DFT results

Crystal	Symmetry	Functional	Result
La2MgPd4Ge3	P-4m2	DFT-r2SCAN	nearest neighbours (Pd–Ge) 2.48 Å; nearest neighbours (Mg–Pd) 2.59 Å; nearest neighbours (La–Ge) 3.30 Å
Ni3CdN	Pm-3m	DFT-r2SCAN	nearest neighbours (Ni–N) 1.91 Å; nearest neighbours (Ni–Cd) 2.70 Å